Computed values

At the r2SCAN+rVV10 level, I-4 ZnGa2Se4(001) on I4/mmm RbAgO(110) shows a separation work of 0.87 J/m², a shortest interfacial contact distance of 1.82 Å and an interface dipole potential of 2.82 eV.
According to r2SCAN+rVV10, monolayer HfSe2 on PtTe2 has a work of separation without relaxation of 0.265 J/m², an interlayer distance of 3.457 Å, a WF of the contact of 4.414 eV and a vacuum level change (sheet-covered minus bare surface) of 0.567 eV.
At the DFT (r2SCAN) level, the interface between B0.8Si0.2O1.6 and Si3Ge (remark: a learned potential made the glass; this method failed its lab check) shows an insulator density of 1.681 g/cc and a gate dielectric optical permittivity ε_opt of 1.969.
At the DFT (r2SCAN) level, the ZnS(110)–LaGe interface shows an interface energy E_int of -1.16 J/m².